DFT results

crystal & space group & case & method & plasma energy of the free electrons [eV] \\
\hline
Ca$_{3}$LaH$_{8}$ & #221 & wavelength: 633, thickness: 10 & r2SCAN, from the optical spectrum & 2.68 \\